Simulation summary

Calculations on P on the Si site at the (110) twin boundary in MnP-type NiSi (solute on the roomiest Si site, 0.68 nm² of boundary per solute atom) with r2SCAN meta-GGA (remark: not checked against measurements) yield an impurity segregation energy with respect to a substitutional lattice site in bulk NiSi (negative if bound) of -0.10 eV.